First-principles data

At the HLE17 level, tetragonal Ti₂Cu₃ (No. 129) (biaxially strained by +2.4% in the (001) plane) shows a density of states within about 0.2 eV of the Fermi level of 0.580 states/eV per atom, a spin polarisation near the Fermi level of 4.92 % and a largest spin moment on one atom of 0.847 μB. According to GGA-PBEsol, Pb2CGe (R3m) (+1.5% uniaxial strain along [0001], other dimensions held) has a density of states within about 0.2 eV of the Fermi level of 0.271 states/eV per atom, a mean Fermi velocity of 5.773 10⁵ m/s, an energy relative to the unstrained cell of 1.795 meV/atom and a uniaxial stress, positive in tension of 1.470 GPa. At the GAM level, monoclinic LaY₂Co₄Ga₂ (No. 12) (under uniaxial strain of +2.25% in the [001] direction, other dimensions fixed) shows a density of states within about 0.2 eV of the Fermi level of 1.052 states/eV per atom, a spin polarisation near the Fermi level of -37.93 % and a largest spin moment on one atom of 1.400 μB. According to LDA, tetragonal TaMo₂B₂ (No. 127) (biaxially strained by +2.4% in the (001) plane) has a density of states within about 0.2 eV of the Fermi level of 0.571 states/eV per atom. According to r²SCAN, monoclinic ordered Ga₁.₅Al₀.₅NAs (No. 6) (biaxially strained by -1% in the (001) plane) has a density of states within about 0.2 eV of the Fermi level of 0.024 states/eV per atom, an energy relative to the unstrained cell of 2.238 meV/atom and a mean in-plane stress, positive in tension of -2.178 GPa. At the r²SCAN level, UNiSb2 (P4/nmm) (remark: not the ground state) shows a density of states within about 0.2 eV of the Fermi level of 0.711 states/eV per atom, a spin polarisation near the Fermi level of 37.10 % and a largest spin moment on one atom of 2.408 μB. According to GGA-PBEsol, rhombohedral Eu₃HgSTe₃ (No. 160) (biaxially strained by +2% in the (112̄0) plane) has a density of states within about 0.2 eV of the Fermi level of 1.934 states/eV per atom, a spin polarisation near the Fermi level of 91.60 %, a largest spin moment on one atom of 6.800 μB, an energy relative to the unstrained cell of 4.897 meV/atom and a mean in-plane stress, positive in tension of 1.317 GPa. At the r²SCAN level, orthorhombic Cu₇PtAu (No. 44) shows a density of states within about 0.2 eV of the Fermi level of 0.299 states/eV per atom. According to r²SCAN, monoclinic LaTlInAsSe₄ (No. 10) has a density of states within about 0.2 eV of the Fermi level of 0.044 states/eV per atom. According to HSE, tetragonal SnS₃ (No. 129) has a density of states within about 0.2 eV of the Fermi level of 0.233 states/eV per atom. According to HSE, tetragonal Ni₂CoAl₃ (No. 123) (in the unit cell of Pt₂CoAl₃) has a density of states within about 0.2 eV of the Fermi level of 0.233 states/eV per atom. At the PBEsol+U level, tetragonal GdCr₂Ge₂ (No. 139) shows a density of states within about 0.2 eV of the Fermi level of 0.499 states/eV per atom, a spin polarisation near the Fermi level of -13.71 % and a largest spin moment on one atom of 6.918 μB. At the GGA-PBEsol level, tetragonal Pd₆NiGa (No. 123) shows a density of states within about 0.2 eV of the Fermi level of 1.446 states/eV per atom. According to r²SCAN, tetragonal WRu₃CoSi₅ (No. 99) (biaxially strained by -1.2% in the (001) plane) has a density of states within about 0.2 eV of the Fermi level of 0.448 states/eV per atom, an energy relative to the unstrained cell of 4.895 meV/atom and a mean in-plane stress, positive in tension of -5.589 GPa. At the vdW-DF-cx level, trigonal Ru₂AgCu₅ (No. 156) (under uniaxial strain of +3% in the [0001] direction, other dimensions fixed) shows a density of states within about 0.2 eV of the Fermi level of 0.813 states/eV per atom. At the r²SCAN level, tetragonal Ca₂LaInSi (No. 107) (biaxially strained by -1.5% in the (001) plane) shows a density of states within about 0.2 eV of the Fermi level of 0.920 states/eV per atom, an energy relative to the unstrained cell of 3.404 meV/atom and a mean in-plane stress, positive in tension of -1.240 GPa. At the r²SCAN level, Zr4TaN4 (I4/m) (+1% biaxial strain in the (001) plane) shows a density of states within about 0.2 eV of the Fermi level of 0.303 states/eV per atom, an energy relative to the unstrained cell of 4.525 meV/atom and a mean in-plane stress, positive in tension of 5.595 GPa. At the GGA-PBEsol level, tetragonal Ta₅WMn₄ (No. 123) (P = 3 GPa) shows a density of states within about 0.2 eV of the Fermi level of 0.510 states/eV per atom. According to GGA-PBEsol, orthorhombic Nb₃B₄ (No. 71) has a density of states within about 0.2 eV of the Fermi level of 0.288 states/eV per atom. According to r2SCAN+SOC, Sc2Ag2Cu2MgIn (P-4m2) has a density of states within about 0.2 eV of the Fermi level of 0.513 states/eV per atom. According to rMS-RPBEl, rhombohedral CoRhCl₆ (No. 148) (P = 3 GPa) has a density of states within about 0.2 eV of the Fermi level of 0.839 states/eV per atom, a spin polarisation near the Fermi level of -14.00 % and a largest spin moment on one atom of 2.567 μB. According to r2SCAN+rVV10, tetragonal CuO (No. 131) has a density of states within about 0.2 eV of the Fermi level of 0.538 states/eV per atom and a mean Fermi velocity of 3.078 10⁵ m/s. At the r²SCAN level, monoclinic ZrTi₂PdSi₄ (No. 6) (biaxially strained by +2.4% in the (010) plane) shows a density of states within about 0.2 eV of the Fermi level of 0.431 states/eV per atom, an energy relative to the unstrained cell of 10.81 meV/atom and a mean in-plane stress, positive in tension of 4.629 GPa. According to r2SCAN+D3(BJ)+SOC, rhombohedral Ti₃NbC₂N₂ (No. 160) has a density of states within about 0.2 eV of the Fermi level of 0.358 states/eV per atom.